Calculated properties

HSE06//r²SCAN+rVV10 run on NH2/H-terminated GaN(10-10) (NH2 on every top Ga, H on every top N) with 1.0 NH2 nm⁻² exchanged for Br, reaction NH2(surface) + 1/2 Br2(g) → Br(surface) + 1/2 N2(g) + H2(g), 0.99 nm² cell (remark: not checked against measurements) finished: mean differential reaction energy over the range from zero to this coverage = -0.62 eV
rev-vdW-DF2//r²SCAN+rVV10 run on C54-TiSi2(001), restructured from the clean surface, after adsorbing 0.6 F per nm², reaction 1/2 F2(g) → F(surface), 1.57 nm² cell (remark: not checked against measurements; a rebuilt layer, which a real surface needn't reach) finished: mean differential reaction energy over the range from zero to this coverage = -4.41 eV
RPBE//r²SCAN+rVV10 run on 4H-SiC(000-1) with one H on each top C atom, after adsorbing 2.0 H per nm², reaction H(g) → H(surface), 0.98 nm² cell (remark: r2SCAN+rVV10 missed its lab check on metals; a rebuilt layer, which a real surface needn't reach; on the hexagonally stacked one of this polytype's two terraces) finished: mean differential reaction energy over the range from zero to this coverage = -1.89 eV
HSE06//r²SCAN+rVV10 run on initially bare rutile SnO2(110), after adsorbing 4.7 H per nm², reaction 1/2 H2(g) → H(surface), 1.29 nm² cell (remark: not checked against measurements; a rebuilt layer, which a real surface needn't reach; electrons probably enter the slab's conduction band, so it's sensitive to the cell and method; its electronic state is in doubt; sensitive to the slab's thickness) finished: mean differential reaction energy over the range from zero to this coverage = -0.83 eV, incremental reaction energy, averaged from 3.1 per nm² up to this coverage = -0.60 eV
RPBE//r²SCAN+rVV10 run on restructured fluorinated rutile-TiO2(110) slab with bridging and terminal F, 5.2 O per square nanometre each swapped for 2 F, reaction O(surface) + 2 HF(g) → 2 F(surface) + H2O(g), 1.15 nm² cell (remark: not checked against measurements; a rebuilt layer, which a real surface needn't reach; sensitive to the slab's thickness) finished: incremental reaction energy, averaged from 3.5 per nm² up to this coverage = -0.80 eV
RPBE//r²SCAN+rVV10 run on 6.5 HF nm⁻² on initially bare Si0.5Ge0.5(100) with p(2×2) buckled dimers, reaction HF(g) → HF(surface, split or whole), 1.23 nm² cell (remark: r2SCAN+rVV10 missed its lab check on metals; a rebuilt layer, which a real surface needn't reach; one random arrangement of the alloy) finished: mean differential reaction energy over the range from zero to this coverage = -1.66 eV, incremental reaction energy, averaged from 4.9 per nm² up to this coverage = -1.21 eV
HSE06//r²SCAN+rVV10 run on Cl-terminated Ge(111) (one Cl per top Ge atom) with 4.8 Cl per nm² additionally adsorbed, reaction HCl(g) → Cl(surface) + 1/2 H2(g), 1.25 nm² cell (remark: r2SCAN+rVV10 missed its lab check on metals; a rebuilt layer, which a real surface needn't reach) finished: mean differential reaction energy over the range from zero to this coverage = 0.10 eV
RPBE//r²SCAN+rVV10 run on initially bare Nb(110), after adsorbing 4.3 F per nm², reaction HF(g) → F(surface) + 1/2 H2(g), 0.92 nm² cell (remark: r2SCAN+rVV10 missed its lab check) finished: mean differential reaction energy over the range from zero to this coverage = -1.68 eV